Calculations on the gas-phase ion-pair formation e⁻ + Ti(OEt) → Ti⁺ + OEt⁻ + e⁻ with r2SCAN-D4//ωB97X-D3(BJ) (remark: not checked against measurements; a ground state's spin is unsure) yield a thermodynamic threshold (T = 0 K) of 9.12 eV.
Calculations on Y/1T-HfSe2 monolayer with one upper-face Se monovacancy (one Y atom, no substrate) (adatom binding site reached from the lower side) with r2SCAN+rVV10 (remark: the spin state depends on the k-mesh) yield a Hirshfeld-partitioned spin magnetization on Y of 0.17 μB and a total spin moment of the cell of 3 μB.
Calculations on the reaction [C2H3O2]* + AlMe2(OiPr) → Me* + [C2H3O2]AlMe(OiPr)* (AlMe2(OiPr) = isopropoxodimethylaluminium) at a full inhibitor layer of acetic acid (bound by AcOH + OH* → C2H3O2* + H2O; 5.4 per nm²) on amorphous Al2O3 with 7.2 OH per nm² (1.11 nm² cell) with HSE06-D3(BJ)//r2SCAN+rVV10 (remark: not checked against measurements; one patch of a glass that a learned potential made; the reference layer relaxed to a lower form; the slab has a lower form) yield a TS energy relative to separated reactants of 0.79 eV, a reaction barrier from the adsorbed state of 2.24 eV and an energy change of reaction from isolated reactants to adsorbed products of 0.21 eV.
Calculations on a vacancy of Si next to interstitial F in 4H-SiC (P63mc) (4H polytype, charge 0, spin 3/2, on the hexagonal site of Si, about Cs symmetry, nucleus: F with 1 C at 1.44 Å, part of the defect, 2.45 Å from the atom with the most spin) with PBEsol on HSE06 geometries (remark: a state with opposed spins is lower; not HSE06's ground state) yield a net unpaired spin inside the atomic Voronoi polyhedron of 0.143 electrons.